DFT results

Formula; System; Theory; Remark; Result
near-interfacial V_O defect with one N atom added, a-Al2O3 on a-InGa3Zn2O8; 5.2 Å deep in a-Al2O3, measured from interface 1; HISS; "one site in one model; a lower structure may be missing; the defect moves or rebonds away from this site; includes a wider rearrangement of the stack; not checked against measurements"; "reaction energy for defect passivation using N2 molecules as source or sink of atoms, Fermi level at the middle of the amorphous InGa3Zn2O8 band gap (exothermic negative) 1.61 eV; defect passivation energy using NH3 precursor, 3/2 H2 released, mid-gap Fermi level of amorphous InGa3Zn2O8 (negative = energy released) 2.83 eV"
an O vacancy with added N near the interface of amorphous Al2O3 on amorphous InGaZnO4; 2.4 Å into the amorphous InGaZnO4 from interface 1; DFT (r2SCAN); "one site in one model; a nearby site is lower; a lower state of another sort isn't counted; a lower structure may be missing; includes a wider rearrangement of the stack; not checked against measurements"; "reaction energy for defect passivation using N2 molecules as source or sink of atoms, Fermi level at the middle of the amorphous InGaZnO4 band gap (exothermic negative) -0.09 eV; defect passivation energy using NH3 precursor, 3/2 H2 released, mid-gap Fermi level of amorphous InGaZnO4 (negative = energy released) 0.90 eV"
near-interfacial V_O defect with one N atom added, a-HfO2 on a-SiO2; 2.0 Å deep in a-HfO2, measured from interface 1; DFT (r2SCAN); "one site in one model; the defect moves or rebonds away from this site; a lower structure may be missing; not checked against measurements"; "reaction energy for defect passivation using N2 molecules as source or sink of atoms, Fermi level at the middle of the amorphous HfO2 band gap (exothermic negative) -1.09 eV; defect passivation energy using NH3 precursor, 3/2 H2 released, mid-gap Fermi level of amorphous HfO2 (negative = energy released) -0.10 eV"